DFT results

At the HSEsol level, orthorhombic FeCoPtAu5 (Pmm2, no. 25) shows a calculated band gap of 0.0 eV.
At the SevenNet-l3i5 (machine-learned potential) level, triclinic Sc2TeSe (P1, no. 1) shows a bulk modulus of 74 GPa.
At the PBEsol level, tetragonal Co4PtPd2Ni3 (P4mm, no. 99) (5 GPa) shows a net magnetic moment of 1.0 μB/atom.
At the r2SCAN level, tetragonal Mg4Ni3In (P4/mmm, no. 123) shows a density of states within about 0.2 eV of the Fermi level of 0.446 states/eV per atom.
At the HSE06+BSE level, hexagonal YLiO2 (P6_3/mmc, no. 194) shows a reflectance at 589 nm of 10.28 % and a refractive index at 589 nm of 1.944.
According to HSE06, ScNi4Zn (F-43m) has a density of states within about 0.2 eV of the Fermi level of 0.340 states/eV per atom.
At the HISS level, C10H6Ga2F4N4 (C2/m) shows a calculated band gap of 5.5 eV.
At the HSE06 level, TiVMoGa4 (I-4m2) shows a volume of 15 Å³/atom.
According to optPBE-vdW, Sr2UCu2S5 (C2/m) (+1.5% shear strain between [001] and [010]) has a net magnetic moment of 0.2 μB/atom.
According to vdW-DF-cx, monoclinic C16H28CuN2O2 (C2/c, no. 15) ((100) biaxial strain, ε_∥ = -2.25%, ε_⊥ = 0) has a calculated band gap of 0.6 eV.
According to optPBE-vdW, orthorhombic ScMnGe (Pnma, no. 62) (remark: not the ground state) has a net magnetic moment of 0.7 μB/atom.
At the PBEsol level, trigonal CoAu2Sn2 (P3m1, no. 156) shows a density of 12.08 g/cm³, a mean distance to the nearest neighbour of 2.647 Å, a lattice constant a of 4.430 Å, a lattice constant c of 5.584 Å and a mean distance from the Sn site to its first shell of neighbours of 2.910 Å.
At the r2SCAN level, Hf5MoCo4 (P4/mmm) (+1.5% shear strain between [100] and [001]) shows a density of states within about 0.2 eV of the Fermi level of 0.572 states/eV per atom, a spin polarisation near the Fermi level of 31.41 %, a largest spin moment on one atom of 1.411 μB, an energy relative to the unstrained cell of 0.865 meV/atom and a shear stress of 1.116 GPa.
According to PET-OMat-S (machine-learned potential), cubic MnPt2Sb (Fm-3m, no. 225) has a volume of 17 Å³/atom.
According to PBEsol, monoclinic InAl2Ga2Sb3As2 (Cm, no. 8) has a volume of 27 Å³/atom.
According to vdW-DF2, triclinic C15H15N3O2 (P-1, no. 2) (1 GPa) has a hole mass (harmonic mean over directions) of 2.533 m_e.